According to HSE06 hybrid DFT, a defect pair of interstitial N and Ta at the Hf position in monoclinic HfO2 (charge -3, spin 1/2, about C1 symmetry, nucleus: Hf with 7 O at 2.04 to 2.65 Å and 1 N at 2.14 Å, 3.02 Å from the atom with the most spin) (remark: hardly checked against measurements for such a metal; the isotropic part lacks core polarization) has a ¹⁷⁷Hf A-tensor eigenvalue of smallest magnitude of -10.6 MHz, a hafnium-177 hyperfine interaction tensor eigenvalue with the middle absolute value of -12.3 MHz and a ¹⁷⁷Hf A-tensor eigenvalue of largest magnitude of -14.8 MHz.